Calculated properties

Crystal & System & Functional & Remark & Result \\
\hline
unsupported (111) nanosheet comprising 5 cationic layers of orthorhombic Pca21-ZrO$_2$ & P$_s$ along c, 1 × (Cl⁻ on the + face, H⁺ on the − face) adsorbed per cell of area 46 Å² & r2SCAN+rVV10 & not checked against measurements & spacing between cation layers 1 and 2 (counted from the polarization's positive face) 2.968 Å; spacing between cation layers 2 and 3 (counted from the polarization's positive face) 2.960 Å; spacing between cation layers 3 and 4 (counted from the polarization's positive face) 2.969 Å; spacing between cation layers 4 and 5 (counted from the polarization's positive face) 2.954 Å \\
a free-standing (100) film of 4 cation layers cut from polar orthorhombic (Pca21) HfO2 & polar axis c, with 2 × (O replaced by 2 F) on each face per 25 Å² cell & r2SCAN+rVV10 & not checked against measurements & spacing between cation layers 1 and 2 (counted from the surface, mean of both faces) 2.636 Å; spacing between cation layers 2 and 3 (counted from the surface, mean of both faces) 2.613 Å \\